[DFT-LDA] O4 Sc5 Y3 (C2) (remark: doubtful: it includes the strain energy of another functional's geometry): energy of mixing from Sc2O and Y2O in the I41/amd structure = 47.52 meV/atom
[DFT-LDA] Y7ScO4 (C2) (remark: doubtful: it includes the strain energy of another functional's geometry): energy of mixing from Sc2O and Y2O in the I41/amd structure = 15.44 meV/atom